First-principles data

With r2SCAN meta-GGA, we obtain for monoclinic Ba5SrO6 (C2/m) a shear modulus of 39 GPa and a Young's modulus of 101 GPa.